silicon carbide (SiC) [F-43m], P on Si's site at the perfect screw dislocation, Burgers vector 1/2⟨110⟩, line along ⟨110⟩, core structure: glide set, reconstructed with a double period, one defect per 12.3 Å of line by DFT (r2SCAN) (remark: this method missed its lab check in Si) -> defect–dislocation interaction energy at defect charge q = +1, with attraction counted as positive 0.54 eV
Mo [Im-3m], interstitial O at the 1/2⟨111⟩ screw dislocation, Burgers vector 1/2⟨111⟩, line along ⟨111⟩, one defect per 8.1 Å of line by RPBE on PBEsol geometries (remark: the same calculation in r2SCAN missed its lab check in other metals) -> defect–dislocation binding energy, positive for attraction 1.60 eV